Zr5InPb3 in P63/mcm was studied in r2SCAN, where its length of lattice vector a equals 8.907 Å and its lattice parameter c equals 6.011 Å. the NaAlSe₂(0 1 0) surface in C2/c, #15 (8.8 Å film) was studied in HSEsol, where its E_vac − E_CBM equals 2.85 eV. Within PBEsol, a neutral silver monovacancy in Co₂AgAl₄ in R3̄m, #166 (28-atom cell) is found to have a mean density of states in a window of roughly ±0.4 eV centred on EF of 0.609 states/eV per atom, a degree of spin polarisation around EF of -20.10 %, a net spin magnetization integrated over the cell of 4.499 μB and a highest spin moment of any atom of 0.617 μB. YPd₇ in Fm3̄m, #225 was studied in HSE12s (remark: doubtful), where its mean density of states in a window of roughly ±0.4 eV centred on EF equals 0.694 states/eV per atom. A neutral strontium monovacancy (12-fold site) in Sr₃La₃Si₄ in C2, #5 (30-atom cell) was studied in r²SCAN+SOC, where its mean density of states in a window of roughly ±0.4 eV centred on EF equals 0.677 states/eV per atom. Within r2SCAN, a neutral aluminum monovacancy (site 1 of 5) in Ga₂Al₅P₄As₃ in R3m, #160 (42-atom cell) (remark: doubtful: the moment doesn't fit the electron count, so bands are partly filled on this k-mesh) is found to have a net spin magnetization integrated over the cell of 2.872 μB and a highest spin moment of any atom of 0.407 μB. Cu substituting for Ru (site 2 of 5) in Ru5Ni3 in P3m1 (20% Cu) was studied in r2SCAN (remark: doubtful: the cells may be in different spin or electronic states, so their differences needn't come from the stated change), where its mean density of states in a window of roughly ±0.4 eV centred on EF equals 1.089 states/eV per atom. Within HSE06, a neutral magnesium monovacancy in K₂MgSnTe₄ in I4̄2m, #121 (32-atom cell) is found to have a calculated widest gap in the density of states around EF of 0.931 eV and a highest spin moment of any atom of 0.323 μB. Within r2SCAN, TaZn₈ in I4/mmm, #139 is found to have a length of lattice vector a of 8.205 Å, a lattice parameter c of 3.852 Å, a density ρ of 9.014 g/cm³, a mean nearest-neighbor separation of 2.654 Å and a min. internuclear distance of 2.617 Å. Within r²SCAN+D3(BJ), a neutral Cu vacancy in a sheet of Cu2MoCl6 (36-atom cell, from the pure elements) (remark: doubtful: it includes the strain energy of another functional's geometry) is found to have a defect formation enthalpy ΔHf of 0.39 eV. W₅MoAlNi in Pmm2, #25 was studied in HSE06, where its compression modulus equals 286 GPa. A copper atom occupying a nickel lattice site in Pd₅Ni₄ in Immm, #71 (8.33% Cu) was studied in PBEsol, where its mean density of states in a window of roughly ±0.4 eV centred on EF equals 1.450 states/eV per atom, its degree of spin polarisation around EF equals -54.34 %, its net spin magnetization integrated over the cell equals 13.21 μB and its highest spin moment of any atom equals 0.865 μB. the Ni₃ZnAl₂(1 1 0) surface in P4/mmm, #123 (6.1 Å film) was studied in PBEsol, where its E_vac − EF equals 4.84 eV. Within HSE06, Na₃HgF₆ in R3, #146 (remark: doubtful: the average over energy may be far from the value at the Fermi level itself, and can even change the other way) is found to have a mean density of states in a window of roughly ±0.4 eV centred on EF of 0.534 states/eV per atom. Mn substituting for Cu in TaCuAl6 in P4/mmm (1 in 4) was studied in optB88-vdW (remark: doubtful: it includes the strain energy of another functional's geometry), where its substitutional energy equals -1.29 eV. Zr₅MoRh₄ in P4/mmm, #123 was studied in vdW-DF2, where its calculated E_gap equals 0.00 eV. Within r2SCAN, an indium atom occupying an aluminum lattice site (site 1 of 3) in TiRu₆Al₅ in C2/m, #12 (1 in 15) is found to have a length of lattice vector a of 4.265 Å, a b-axis lattice constant of 12.75 Å, a lattice parameter c of 6.022 Å, a ⟨dNN⟩ (dopant site, 8-fold coordination) of 2.666 Å and a ΔV/V (per-atom volumes) of 1.391 %. Within r2SCAN, neutral nitrogen at an interstitial site in Pt₃In in C2/m, #12 (32-atom cell, Pt-rich) is found to have a defect formation enthalpy ΔHf of 2.87 eV. Within vdW-DF3-opt2, a gold atom occupying a palladium lattice site (next to 3 Al and 8 Mg) in Mg₄Pd₂GaAl in P6̄m2, #187 (1 in 8) (remark: doubtful) is found to have a mean density of states in a window of roughly ±0.4 eV centred on EF of 0.258 states/eV per atom. CoNi₂Cu₂Al₅ in P4mm, #99 was studied in LDA, where its mean density of states in a window of roughly ±0.2 eV centred on EF equals 0.386 states/eV per atom and its highest spin moment of any atom equals 0.337 μB. A fluorine atom occupying an oxygen lattice site (site 4 of 4) in K₆CuSi₂O₈ in P1̄, #2 (1 in 16) was studied in vdW-DF-C09 (remark: doubtful: it includes the strain energy of another functional's geometry), where its substitutional energy equals -0.59 eV. the tetragonal U₃Si(1 0 1) surface (9.7 Å film) was studied in PBEsol, where its mean density of states in a window of roughly ±0.2 eV centred on EF equals 2.601 states/eV per atom. Within HSE06, the V₂Se₃(0 1 0) surface in P2₁/m, #11 (6.5 Å film) is found to have a mean density of states in a window of roughly ±0.2 eV centred on EF of 0.280 states/eV per atom. Mg₄Rh₂PtAu in R3̄m, #166 was studied in r2SCAN, where its length of lattice vector a equals 4.425 Å, its lattice parameter c equals 21.68 Å, its density ρ equals 9.421 g/cm³, its mean nearest-neighbor separation equals 2.683 Å and its min. internuclear distance equals 2.664 Å.